{"compound": "neutral Zr atom interacting with a neutral Pb atom in vacuum", "system": "state: lowest found, energy reference: free atoms", "method": "scalar-relativistic Hartree-Fock", "remark": "not checked against measurements; lacks spin-orbit coupling, which matters here", "interaction energy at a separation of 1.8 Å [eV]": 14.45, "interaction energy at a separation of 2 Å [eV]": 6.873, "interaction energy at a separation of 2.2 Å [eV]": 2.803, "interaction energy at a separation of 2.4 Å [eV]": 0.535, "interaction energy at a separation of 2.6 Å [eV]": -0.578}
{"compound": "neutral S atom interacting with a neutral In atom in vacuum", "system": "state: lowest found, energy reference: free atoms", "method": "scalar-relativistic PBE0", "remark": "not checked against measurements; the basis may hold a barely bound electron too tightly", "interaction energy at a separation of 0.45 Å [eV]": 1936.9}
{"compound": "neutral Be atom interacting with a neutral La atom in vacuum", "system": "state: lowest found, energy reference: free atoms", "method": "scalar-relativistic PBE0", "remark": "not checked against measurements", "interaction energy at a separation of 0.125 Å [eV]": 10278.5, "interaction energy at a separation of 0.15 Å [eV]": 7496.0, "interaction energy at a separation of 0.2 Å [eV]": 4363.0, "interaction energy at a separation of 0.25 Å [eV]": 2714.5, "interaction energy at a separation of 0.3 Å [eV]": 1789.0, "interaction energy at a separation of 0.35 Å [eV]": 1243.8}
{"compound": "neutral K atom interacting with a neutral Ru atom in vacuum", "system": "state: lowest found, energy reference: free atoms", "method": "scalar-relativistic MP2", "remark": "not checked against measurements", "interaction energy at a separation of 0.3 Å [eV]": 5886.8, "interaction energy at a separation of 0.35 Å [eV]": 4050.4, "interaction energy at a separation of 0.4 Å [eV]": 2807.4, "interaction energy at a separation of 0.45 Å [eV]": 2014.1, "interaction energy at a separation of 0.5 Å [eV]": 1485.8, "interaction energy at a separation of 0.6 Å [eV]": 857.7}
{"compound": "neutral Li atom interacting with a neutral Ge atom in vacuum", "system": "state: lowest found, energy reference: free atoms", "method": "scalar-relativistic r²SCAN", "remark": "not checked against measurements", "interaction energy at a separation of 0.3 Å [eV]": 794.3, "interaction energy at a separation of 0.35 Å [eV]": 552.0, "interaction energy at a separation of 0.4 Å [eV]": 400.9, "interaction energy at a separation of 0.45 Å [eV]": 299.7, "interaction energy at a separation of 0.5 Å [eV]": 227.2, "interaction energy at a separation of 0.6 Å [eV]": 132.4}
{"compound": "neutral Li atom interacting with a neutral Bi atom in vacuum", "system": "state: lowest found, energy reference: free atoms", "method": "scalar-relativistic ωB97M-V", "remark": "not checked against measurements", "interaction energy at a separation of 0.125 Å [eV]": 10162.7, "interaction energy at a separation of 0.15 Å [eV]": 7208.9, "interaction energy at a separation of 0.2 Å [eV]": 4023.6, "interaction energy at a separation of 0.25 Å [eV]": 2505.2, "interaction energy at a separation of 0.3 Å [eV]": 1666.5, "interaction energy at a separation of 0.35 Å [eV]": 1148.4}
{"compound": "neutral Na atom interacting with a neutral Lu atom in vacuum", "system": "state: lowest found, energy reference: free atoms", "method": "scalar-relativistic r²SCAN", "remark": "not checked against measurements", "interaction energy at a separation of 1.2 Å [eV]": 41.17, "interaction energy at a separation of 1.3 Å [eV]": 28.26, "interaction energy at a separation of 1.4 Å [eV]": 19.58, "interaction energy at a separation of 1.5 Å [eV]": 13.66, "interaction energy at a separation of 1.6 Å [eV]": 9.544, "interaction energy at a separation of 1.8 Å [eV]": 4.880}
{"compound": "neutral Fe atom interacting with a neutral Cs atom in vacuum", "system": "state: lowest found, energy reference: free atoms", "method": "scalar-relativistic LDA", "remark": "not checked against measurements", "interaction energy at a separation of 2.2 Å [eV]": -0.781, "interaction energy at a separation of 2.4 Å [eV]": -1.145, "interaction energy at a separation of 2.6 Å [eV]": -1.358}
{"compound": "neutral Li atom interacting with a neutral Ni atom in vacuum", "system": "state: lowest found, energy reference: free atoms", "method": "scalar-relativistic CCSD(T)", "remark": "not checked against measurements", "interaction energy at a separation of 0.7 Å [eV]": 59.10, "interaction energy at a separation of 0.8 Å [eV]": 33.81, "interaction energy at a separation of 0.9 Å [eV]": 19.60, "interaction energy at a separation of 1.4 Å [eV]": 1.522, "interaction energy at a separation of 1.5 Å [eV]": 0.440, "interaction energy at a separation of 1.6 Å [eV]": -0.339}
{"compound": "neutral Sn atom interacting with a neutral Hf atom in vacuum", "system": "state: lowest found, energy reference: free atoms", "method": "scalar-relativistic ωB97M-V", "remark": "not checked against measurements; lacks spin-orbit coupling, which matters here", "interaction energy at a separation of 1.1 Å [eV]": 177.8, "interaction energy at a separation of 1.2 Å [eV]": 117.7, "interaction energy at a separation of 1.3 Å [eV]": 78.41, "interaction energy at a separation of 1.4 Å [eV]": 52.15, "interaction energy at a separation of 1.5 Å [eV]": 34.50, "interaction energy at a separation of 1.6 Å [eV]": 22.54}
{"compound": "neutral Ge atom interacting with a neutral As atom in vacuum", "system": "state: lowest found, energy reference: free atoms", "method": "scalar-relativistic MP2", "remark": "not checked against measurements", "interaction energy at a separation of 1.3 Å [eV]": 26.22, "interaction energy at a separation of 1.4 Å [eV]": 15.60, "interaction energy at a separation of 1.5 Å [eV]": 8.548, "interaction energy at a separation of 1.6 Å [eV]": 3.898, "interaction energy at a separation of 1.8 Å [eV]": -0.968, "interaction energy at a separation of 2 Å [eV]": -2.592}
{"compound": "neutral Hg atom interacting with a neutral Bi atom in vacuum", "system": "state: lowest found, energy reference: free atoms", "method": "scalar-relativistic ωB97M-V", "remark": "not checked against measurements; lacks spin-orbit coupling, which matters here", "interaction energy at a separation of 1.2 Å [eV]": 180.1, "interaction energy at a separation of 1.3 Å [eV]": 118.2, "interaction energy at a separation of 1.4 Å [eV]": 77.34, "interaction energy at a separation of 1.5 Å [eV]": 50.77, "interaction energy at a separation of 1.6 Å [eV]": 33.40, "interaction energy at a separation of 1.8 Å [eV]": 14.45}
{"compound": "neutral Pd atom interacting with a neutral Os atom in vacuum", "system": "state: lowest found, energy reference: free atoms", "method": "scalar-relativistic Hartree-Fock", "remark": "not checked against measurements", "interaction energy at a separation of 0.9 Å [eV]": 412.7, "interaction energy at a separation of 1 Å [eV]": 249.3}
{"compound": "neutral Zn atom interacting with a neutral Kr atom in vacuum", "system": "state: lowest found, energy reference: free atoms", "method": "scalar-relativistic LDA", "remark": "not checked against measurements", "interaction energy at a separation of 0.6 Å [eV]": 971.1, "interaction energy at a separation of 0.7 Å [eV]": 553.0, "interaction energy at a separation of 0.8 Å [eV]": 314.3, "interaction energy at a separation of 0.9 Å [eV]": 187.9, "interaction energy at a separation of 1 Å [eV]": 117.7, "interaction energy at a separation of 1.1 Å [eV]": 76.15}
{"compound": "neutral Cl atom interacting with a neutral Sr atom in vacuum", "system": "state: lowest found, energy reference: free atoms", "method": "scalar-relativistic LDA", "remark": "not checked against measurements", "interaction energy at a separation of 0.5 Å [eV]": 1230.3, "interaction energy at a separation of 0.6 Å [eV]": 701.9, "interaction energy at a separation of 0.7 Å [eV]": 438.6, "interaction energy at a separation of 0.8 Å [eV]": 287.7, "interaction energy at a separation of 0.9 Å [eV]": 191.2, "interaction energy at a separation of 1 Å [eV]": 126.3}
{"compound": "neutral Sn atom interacting with a neutral Os atom in vacuum", "system": "state: lowest found, energy reference: free atoms", "method": "scalar-relativistic PBE0", "remark": "not checked against measurements", "interaction energy at a separation of 0.4 Å [eV]": 8313.3, "interaction energy at a separation of 0.45 Å [eV]": 5758.6, "interaction energy at a separation of 0.5 Å [eV]": 4119.1, "interaction energy at a separation of 0.6 Å [eV]": 2258.6, "interaction energy at a separation of 0.7 Å [eV]": 1293.1, "interaction energy at a separation of 0.8 Å [eV]": 759.7}